Calculated properties

At the r²SCAN level, N on P's site next to S on P's site in zinc-blende GaP (F-43m) (charge +1, Cs symmetry, atom: the defect's N, with 4 Ga as neighbours) shows a single-atom (Einstein) wavenumber (stiffest axis, with all other atoms held) of 492 cm-1, a single-atom (Einstein) wavenumber (middle axis, with all other atoms held) of 462 cm-1 and a single-atom (Einstein) wavenumber (softest axis, with all other atoms held) of 444 cm-1.
At the PBEsol at r2SCAN's lattice level, phosphorus on the aluminum site (P_Al) in wurtzite AlN (P6₃mc) (charge -2, Cs symmetry, atom: the defect's P, with 2 N and 2 Al as neighbours) shows a single-atom (Einstein) wavenumber (stiffest axis, with all other atoms held) of 385 cm-1.
According to PBEsol at r2SCAN's lattice, a complex of silver on the zinc site and nitrogen on the oxygen site (Ag_Zn–N_O) in zincite (ZnO) (charge 0, C1 symmetry, atom: the defect's N, with 3 Zn and 1 Ag as neighbours) has a single-atom (Einstein) wavenumber (stiffest axis, with all other atoms held, 72-site cell, one k-point) of 545 cm-1.
At the r²SCAN level, a complex of aluminum on the zinc site and indium on the zinc site (Al_Zn–In_Zn) in sphalerite ZnSe (charge 0, Cs symmetry, atom: the defect's Al, with 4 Se and 1 In as neighbours) shows a single-atom (Einstein) wavenumber (stiffest axis, with all other atoms held) of 307 cm-1, a single-atom (Einstein) wavenumber (middle axis, with all other atoms held) of 299 cm-1 and a single-atom (Einstein) wavenumber (softest axis, with all other atoms held) of 245 cm-1.
According to r²SCAN, a complex of nitrogen on the oxygen site and tantalum on the hafnium site (N_O–Ta_Hf) in ferroelectric orthorhombic HfO₂ (charge +1, at a 3-fold site of O, C1 symmetry, atom: the defect's N, with 1 Ta, 2 Hf and 4 O as neighbours) has a single-atom (Einstein) wavenumber (stiffest axis, with all other atoms held) of 684 cm-1, a single-atom (Einstein) wavenumber (middle axis, with all other atoms held) of 450 cm-1 and a single-atom (Einstein) wavenumber (softest axis, with all other atoms held) of 364 cm-1.
At the r²SCAN level, a complex of silicon on the gallium site and titanium on the gallium site (Si_Ga–Ti_Ga) in monoclinic Ga₂O₃ (charge +1, at a 4-fold site of Ga and a 6-fold site of Ga, Cs symmetry, atom: the defect's Si, with 4 O as neighbours) shows a single-atom (Einstein) wavenumber (stiffest axis, with all other atoms held) of 657 cm-1, a single-atom (Einstein) wavenumber (middle axis, with all other atoms held) of 638 cm-1 and a single-atom (Einstein) wavenumber (softest axis, with all other atoms held) of 604 cm-1.
At the r²SCAN level, a complex of carbon on the oxygen site and tantalum on the hafnium site (C_O–Ta_Hf) in ordered Hf₀.₅Zr₀.₅O₂ (Pc) (polar orthorhombic phase, Hf and Zr in alternate (001) planes, charge +3, at a 3-fold site of O, C1 symmetry, atom: the defect's C, with 2 O, 1 Ta and 1 Hf as neighbours) shows a single-atom (Einstein) wavenumber (stiffest axis, with all other atoms held) of 899 cm-1, a single-atom (Einstein) wavenumber (middle axis, with all other atoms held) of 605 cm-1 and a single-atom (Einstein) wavenumber (softest axis, with all other atoms held) of 539 cm-1.
At the r²SCAN level, a complex of boron on the gallium site and an arsenic vacancy (B_Ga–V_As) in zinc-blende GaAs (F-43m) (charge +1, Cs symmetry, atom: the defect's B, with 3 As as neighbours) shows a single-atom (Einstein) wavenumber (stiffest axis, with all other atoms held) of 592 cm-1, a single-atom (Einstein) wavenumber (middle axis, with all other atoms held) of 588 cm-1 and a single-atom (Einstein) wavenumber (softest axis, with all other atoms held) of 357 cm-1.
According to r²SCAN, a complex of boron on the silicon site and boron on the silicon site (B_Si–B_Si) in 4H-SiC (4H polytype, charge 0, C1 symmetry, atom: the defect's B with the shorter distance to its nearest C, with 4 C as neighbours) has a single-atom (Einstein) wavenumber (stiffest axis, with all other atoms held) of 773 cm-1, a single-atom (Einstein) wavenumber (middle axis, with all other atoms held) of 658 cm-1 and a single-atom (Einstein) wavenumber (softest axis, with all other atoms held) of 444 cm-1.
According to r²SCAN, a complex of fluorine on the nitrogen site and phosphorus on the nitrogen site (F_N–P_N) in wurtzite GaN (P6₃mc) (charge +2, Cs symmetry, atom: the defect's P, with 4 Ga as neighbours) has a single-atom (Einstein) wavenumber (stiffest axis, with all other atoms held) of 472 cm-1, a single-atom (Einstein) wavenumber (middle axis, with all other atoms held) of 413 cm-1 and a single-atom (Einstein) wavenumber (softest axis, with all other atoms held) of 410 cm-1.
At the r²SCAN level, a complex of fluorine on the sulfur site and nitrogen on the sulfur site (F_S–N_S) in 2H-MoS₂ (2H polytype, at the measured lattice, charge -1, Cs symmetry, atom: the defect's F, with 3 Mo and 1 N as neighbours) shows a single-atom (Einstein) wavenumber (stiffest axis, with all other atoms held) of 387 cm-1, a single-atom (Einstein) wavenumber (middle axis, with all other atoms held) of 249 cm-1 and a single-atom (Einstein) wavenumber (softest axis, with all other atoms held) of 226 cm-1.
According to r²SCAN, a complex of cadmium on the indium site and nitrogen on the phosphorus site (Cd_In–N_P) in zinc-blende InP (charge -1, C3v symmetry, atom: the defect's N, with 3 In and 1 Cd as neighbours) has a single-atom (Einstein) wavenumber (stiffest axis, with all other atoms held) of 465 cm-1, a single-atom (Einstein) wavenumber (middle axis, with all other atoms held) of 465 cm-1 and a single-atom (Einstein) wavenumber (softest axis, with all other atoms held) of 381 cm-1.
At the PBEsol at r2SCAN's lattice level, S on Si's site next to Se on Si's site in diamond cubic Si (Fd-3m) (charge 0, C3v symmetry, atom: the defect's S, with 3 Si as neighbours) shows a single-atom (Einstein) wavenumber (stiffest axis, with all other atoms held, 64-site cell, one k-point) of 281 cm-1.
At the r²SCAN level, a complex of phosphorus on the silicon site and interstitial oxygen (P_Si–Oᵢ) in beta-Si₃N₄ (P6₃/m) (charge 0, Cs symmetry, atom: the defect's O, with 1 P, 9 N and 2 Si as neighbours) shows a single-atom (Einstein) wavenumber (stiffest axis, with all other atoms held) of 988 cm-1, a single-atom (Einstein) wavenumber (middle axis, with all other atoms held) of 418 cm-1 and a single-atom (Einstein) wavenumber (softest axis, with all other atoms held) of 296 cm-1.
According to r²SCAN, a complex of carbon on the aluminum site and lanthanum on the aluminum site (C_Al–La_Al) in α-Al₂O₃ (charge +2, C1 symmetry, atom: the defect's C, with 3 O as neighbours) has a single-atom (Einstein) wavenumber (stiffest axis, with all other atoms held) of 1265 cm-1, a single-atom (Einstein) wavenumber (middle axis, with all other atoms held) of 1234 cm-1 and a single-atom (Einstein) wavenumber (softest axis, with all other atoms held) of 727 cm-1.
At the r²SCAN level, a complex of carbon on the nitrogen site and oxygen on the nitrogen site (C_N–O_N) in c-BN (charge 0, Cs symmetry, atom: the defect's C, with 4 B as neighbours) shows a single-atom (Einstein) wavenumber (stiffest axis, with all other atoms held) of 1055 cm-1, a single-atom (Einstein) wavenumber (middle axis, with all other atoms held) of 1019 cm-1 and a single-atom (Einstein) wavenumber (softest axis, with all other atoms held) of 978 cm-1.
At the r²SCAN level, a complex of boron on the germanium site and interstitial oxygen (B_Ge–Oᵢ) in zinc-blende Si₀.₅Ge₀.₅ (an ordered alloy, charge -1, Cs symmetry, atom: the defect's O, with 1 B and 1 Si as neighbours) shows a single-atom (Einstein) wavenumber (stiffest axis, with all other atoms held) of 1016 cm-1, a single-atom (Einstein) wavenumber (middle axis, with all other atoms held) of 177 cm-1 and a single-atom (Einstein) wavenumber (softest axis, with all other atoms held) of 148 cm-1.
According to r²SCAN, a complex of phosphorus on the silicon site and phosphorus on the silicon site (P_Si–P_Si) in sinoite (Si₂N₂O) (charge -2, C1 symmetry, atom: the defect's P, with 3 N and 1 O as neighbours) has a single-atom (Einstein) wavenumber (stiffest axis, with all other atoms held) of 798 cm-1, a single-atom (Einstein) wavenumber (middle axis, with all other atoms held) of 626 cm-1 and a single-atom (Einstein) wavenumber (softest axis, with all other atoms held) of 575 cm-1.
According to r²SCAN, a complex of a sulfur substitutional and interstitial oxygen (S_Ge–Oᵢ) in diamond-cubic Ge (at the measured lattice, charge +2, Cs symmetry, atom: the defect's O, with 2 Ge as neighbours) has a single-atom (Einstein) wavenumber (stiffest axis, with all other atoms held) of 800 cm-1, a single-atom (Einstein) wavenumber (middle axis, with all other atoms held) of 368 cm-1 and a single-atom (Einstein) wavenumber (softest axis, with all other atoms held) of 115 cm-1.
At the r²SCAN level, a complex of a fluorine vacancy and interstitial hydrogen (V_F–Hᵢ) in calcium fluoride CaF₂ (Fm-3m) (charge 0, Td symmetry, atom: the defect's H, with 4 Ca and 6 F as neighbours) (remark: the H fills the vacancy) shows a single-atom (Einstein) wavenumber (stiffest axis, with all other atoms held) of 951 cm-1, a single-atom (Einstein) wavenumber (middle axis, with all other atoms held) of 947 cm-1 and a single-atom (Einstein) wavenumber (softest axis, with all other atoms held) of 945 cm-1.
At the r²SCAN level, a complex of boron on the magnesium site and nitrogen on the oxygen site (B_Mg–N_O) in periclase (MgO) (charge -2, C4v symmetry, atom: the defect's N, with 1 B and 5 Mg as neighbours) shows a single-atom (Einstein) wavenumber (stiffest axis, with all other atoms held) of 1055 cm-1, a single-atom (Einstein) wavenumber (middle axis, with all other atoms held) of 440 cm-1 and a single-atom (Einstein) wavenumber (softest axis, with all other atoms held) of 440 cm-1.
At the HSE06 at r2SCAN's lattice level, a complex of aluminum on the silicon site and interstitial potassium (Al_Si–Kᵢ) in α-quartz SiO₂ (P3₂21) (charge 0, C1 symmetry, atom: the defect's Al, with 4 O as neighbours) shows a single-atom (Einstein) wavenumber (stiffest axis, with all other atoms held) of 649 cm-1.
According to r²SCAN, a complex of fluorine on the oxygen site and interstitial hydrogen (F_O–Hᵢ) in cubic Y₂O₃ (Ia-3) (charge 0, C1 symmetry, atom: the defect's F, with 4 Y and 3 O as neighbours) has a single-atom (Einstein) wavenumber (stiffest axis, with all other atoms held) of 342 cm-1, a single-atom (Einstein) wavenumber (middle axis, with all other atoms held) of 260 cm-1 and a single-atom (Einstein) wavenumber (softest axis, with all other atoms held) of 218 cm-1.
At the r²SCAN level, interstitial H next to interstitial H in hexagonal La2O3 (P-3m1) (charge 0, C2h symmetry, atom: the other of the defect's two H, with 1 H and 3 La as neighbours) shows a single-atom (Einstein) wavenumber (stiffest axis, with all other atoms held) of 3016 cm-1, a single-atom (Einstein) wavenumber (middle axis, with all other atoms held) of 673 cm-1 and a single-atom (Einstein) wavenumber (softest axis, with all other atoms held) of 641 cm-1.